DFT results

r2SCAN+rVV10 gives the tetragonal (P42/nmc) phase of ZrO₂ doped with La on 6.25% of cation sites, with 1.56% of the O sites vacant for charge compensation (clamped to the polar phase's (111) plane at 0% biaxial strain, in its own lowest orientation, one quasi-random Zr30La2O63 cell) a mean atomic charge of La from Bader analysis of 2.15 e, a mean atomic charge of Zr from Bader analysis of 2.69 e and a mean atomic charge of O from Bader analysis of -1.35 e.

r2SCAN+rVV10 gives the polar Pca2₁ phase of Hf₀.₅Zr₀.₅O₂ with 6.25 cat.% La and compensating vacancies on 1.56% of O sites ((001) film at -3% biaxial strain, one quasi-random Hf15Zr15La2O63 cell) a mean atomic charge of La from Bader analysis of 2.13 e, a mean atomic charge of Hf from Bader analysis of 2.72 e, a mean atomic charge of Zr from Bader analysis of 2.67 e and a mean atomic charge of O from Bader analysis of -1.35 e.